DFT results

PBEsol run on TaVAl6 [Cmmm] finished: atomic volume = 15.1 A^3/atom